According to GGA-PBE, monoclinic C4Nb2TaTi in P2/m has a ΔEf of -0.73 eV per atom. According to TPSS, hexagonal hafnium phosphide in P63/mmc (on the lattice of TiP) (remark: doubtful: the average over energy may be far from the value at the Fermi level itself, and can even change the other way) has a density of states within about 0.2 eV of the Fermi energy of 0.197 states/eV per atom.